r²SCAN on r²SCAN+rVV10 geometries predicts that one Ne atom in low-density a-SiO$_{2}$ (at the bottleneck of one simulation cell, within a ring of 8 Si and 8 O, centered 2.29 Å from the nearest atom of the unperturbed glass, shortest contact Ne···O 2.51 Å) (remark: not checked against measurements; the glass is a bond-switching model) has an activation energy for permeation, from the gas phase to the top of the easiest path through the glass of 0.22 eV and a diffusion barrier (highest point on the lowest-barrier path through the glass, relative to the lowest-energy site) of 0.27 eV.